Calculated properties

formula; system; method; remark; result
gaseous TaF3Cl2; name: dichlorotrifluorotantalum; ωB97X-D3(BJ); -; "ZPVE 0.255 eV; lowest harmonic wavenumber ν̃_min 84 cm⁻¹; ω_max (harmonic) 718 cm⁻¹"
amorphous InGaZnO4 (cooled at 3 K/ps); "O atom (bonded to 3 In and 1 Zn; 2.58 Å from the defect) at an O vacancy holding one H (charge +1; as H on metal; the missing O was bonded to 2 Ga and 1 Zn; nearest metals Ga at 1.8 Å, Ga at 2.0 Å, Zn at 2.7 Å, Zn at 2.9 Å and Zn at 3.2 Å)"; LAK on r2SCAN geometries; "such values missed their lab check; a learned potential made the glass"; ¹⁷O quadrupolar coupling constant C_Q 1.71 MHz
gas-phase dissociative ionization e⁻ + SnH3(iPr) → SnH2(iPr) + H⁺ + 2 e⁻; -; B2GP-PLYP-D3(BJ)//ωB97X-D3(BJ); not checked against measurements; thermodynamic threshold (T = 0 K) 16.71 eV
adsorbate-free Ru(0001) surface; ordered monolayer of the thiol C11H25NS (R-SH → RS* + ½ H2, R = 11-aminoundecyl), 5.29 molecules per nm², 1 per cell; optB88-vdW on rev-vdW-DF2 geometries; "this kind of calculation missed its lab check; such changes were mostly too negative; noisy by about 0.05 eV"; ΔΦ -2.62 eV
Cl at the fcc Cu Σ17(410)[001] symmetric tilt grain boundary; substituting for Cu 0.9 Å from the boundary plane, one solute atom per 0.79 nm²; DFT (r2SCAN); this method missed its lab check; solute segregation energy, referenced to a substitutional site in bulk Cu (negative values favour segregation) -1.29 eV
surface-fluorinated α-Al2O3(0001), 10.2 F nm⁻²; reaction Al(CH3)* + F* + Al(CH3)3(g) → Al(CH3)2* + AlF(CH3)2(g) at a top Al atom (originally bonded to 3 F and 3 O), in a rebuilt form of the surface, 1.37 nm² cell; ωB97M-V//r2SCAN+rVV10; "not checked against measurements; a state may be metastable; the starting site has a lower form; the surface has many rebuilt forms, and lower ones may exist"; reaction energy of the ligand's uptake 0.98 eV
zinc blende ZnO with Mg on 16.7% of the cation sites; stress-free, one quasi-random Zn40Mg8O48 cell; DFT (r2SCAN); not checked against measurements; a lattice parameter 4.553 Å
gaseous AlH2(NEtMe2); name: (ethyldimethylamine)dihydridoaluminium; r2SCAN-D4//ωB97X-D3(BJ); not checked against measurements; "vertical ionization energy 6.14 eV; adiabatic ionization energy (AIE) 5.20 eV; electron affinity (adiabatic) 0.15 eV; anion vertical detachment energy 0.64 eV"
amorphous In-Ga-Zn-O (In:Ga:Zn = 3:1:2); O atom (bonded to 3 In and 1 Zn at 2.01 to 2.34 Å), defect-free, quenched sample 1; DFT (r2SCAN); "such values missed their lab check; a learned potential made the glass"; "¹⁷O quadrupolar coupling constant C_Q 3.00 MHz; asymmetry ηQ of the quadrupole coupling tensor 0.84"
the reaction Ti(N(CH3)2)(NH3)* → Ti(N(CH3)2)(NH2)* + H* on N/Ti-terminated TiN(100); -; optB88-vdW//rev-vdW-DF2; "the same calculation in rev-vdW-DF2 missed its lab check; the barrier may be too low, as DFT didn't follow the whole path"; Ea from the adsorbed reactant 0.40 eV
amorphous SiO2 (4.1 F nm⁻²); ligand transfer F* + AlCl(CH3)2 → Cl* + AlF(CH3)2, which hands Cl to a top Si atom (originally bonded to 3 O and 1 F), 1.45 nm² cell; r2SCAN+rVV10; one patch of a glass that a learned potential made; "zero-point vibrational energy correction to the barrier from the adsorbed state -0.01 eV; difference in zero-point vibrational energy between the transition state and the separated reactants 0.02 eV; zero-point correction to the adsorption energy before reaction 0.03 eV; difference in zero-point vibrational energy between the separated products and the separated reactants -0.02 eV"
NH3 on chlorinated m-HfO2(-111) with 2.3 on-top and 6.9 bridge-bonded Cl per nm²; coverage 0.76 per nm², intact; r2SCAN+rVV10; -; "total Bader charge summed over the adsorbate atoms, net of nuclear charge 0.10 e; vacuum energy level shift on adsorption -0.55 eV"
amorphous In-Ga-Zn-O (In:Ga:Zn = 10:1:1); "Zn atom (bonded to 4 O; 2.20 Å from the defect) at an O vacancy holding two H (charge +2; as one H on metal and a hydroxyl; the missing O was bonded to 2 In, 1 Ga and 1 Zn; nearest metals In at 2.1 Å, Zn at 2.2 Å, In at 2.2 Å, Ga at 2.4 Å and Ga at 3.7 Å)"; DFT (r2SCAN); "not checked against measurements; a learned potential made the glass; without the cell's charged background, about 0.2 eV higher per unit of positive charge; with the core hole its sign may differ"; "Zn 1s binding energy shift without final-state effects, relative to the Zn average in the defect-free film 0.74 eV; initial-state ΔBE(Zn 1s) vs. the same atom without the defect 0.71 eV"
added hydrogen atom in amorphous WSi2; in one cell, at the highest saddle of the easiest endless path, with nearby atoms W 1.82, W 1.85, Si 2.01, Si 2.05 Å away; DFT (r2SCAN); a learned potential made the glass; "imaginary vibrational frequency of H in the fixed host (lowest of three modes) 457 cm⁻¹; frozen-host H vibrational frequency ν2 (second of three in ascending order) 926 cm⁻¹; ν_max of the three H modes (host fixed) 1575 cm⁻¹"
decomposition of surface-bound CHNC(CH3)NC to surface-bound CNC(CH3)NC and hydrogen adatom on Rh(111); -; r2SCAN+rVV10//rev-vdW-DF2; "not checked against measurements; the slab's lower magnetic state isn't used"; surface reaction energy ΔE, each adsorbate in its own cell -0.38 eV
gaseous Ru(C2H4); name: (ethylene)ruthenium; PBE0-D3(BJ)//ωB97X-D3(BJ); not checked against measurements; "vertical ionization energy 6.90 eV; adiabatic ionization energy (AIE) 6.79 eV; vertical electron affinity 0.42 eV; electron affinity (adiabatic) 0.44 eV; anion vertical detachment energy 0.42 eV"